Compound	Symmetry	Theory	Enthalpy of formation [eV atom⁻¹]
BaPb<sub>3</sub>S<sub>4</sub>	P4/mmm, no. 123	DFT (r2SCAN)	-1.1